Q: What does DFT (PBE) give for a neutral missing sulfur atom (V_S) in a sheet of TiSSe (36 atoms/cell)?
A: The largest single-site spin moment (m_max) is 0.075 μB.

Q: What does DFT (PBE) give for a substitutional zirconium impurity at the scandium site (Zr_Sc) in rock-salt ScN [#225] (1 of 16 replaced)?
A: The energy of substitution is -0.36 eV.

Q: What does HSE06@PBE give for a two-dimensional crystal of SnPtS4 [#10] (1-layer slab)?
A: The electron affinity χ is 4.63 eV.

Task: estimate the r2SCAN meta-GGA result for a substitutional silicon impurity at the aluminum site (Si_Al) (site 1 of 2) in TiNbRu4Al2 [#123] (1 of 8 replaced).
Answer: DOS near EF (about ±0.4 eV) 0.533 states/eV per atom